Calculations on interstitial molybdenum (Mo(i)) in c-silicon (charge +1, spin 1/2, about C3v symmetry, nucleus: Si with 4 Si at 2.36 to 2.37 Å, 5.93 Å from the atom with the most spin, mean of 3 alike) with PBEsol on HSE06 geometries (remark: sensitive to the k-mesh; the isotropic part lacks core polarization) yield an isotropic ²⁹Si hyperfine coupling a of -4.57 MHz and an axial ²⁹Si hyperfine coupling b (A∥ = a + 2b) of -1.24 MHz.